Simulation summary

hybrid DFT (HSE06) predicts that interstitial P in MgO (space group Fm-3m) (charge -1) has an on-site spring constant k_min of phosphorus in the most compliant direction of 21.3 eV/Å², an on-site force constant of P along the intermediate principal axis of 21.3 eV/Å² and a P self-force constant along the stiffest principal axis of 41.9 eV/Å².